Computed values

At the SCAN level, orthorhombic TiO2 (titania) (Pca21, #29) (pressure: 10 GPa) (remark: doubtful: it includes the strain energy of another functional's geometry) shows a relative enthalpy ΔH vs. the P21/c polymorph of 30.08 meV/atom.